Crystal, Symmetry, Method, Mixing energy relative to Cu₃TaS₄ and Cu₃TaSe₄ in the P-43m structure [meV atom⁻¹]
Cu₃TaSe₃S, #160, PET-OMAD-S+D3(BJ) (machine-learned potential), -3.387